Simulation summary

Calculations on the (Sc_Hf + Y_Hf) complex in HfO₂ [No. 29] with r2SCAN yield a binding energy E_b (> 0 is attractive) for (Sc_Hf–Y_Hf)[-2] formed from Sc_Hf[-1] + Y_Hf[-1] of -0.13 eV.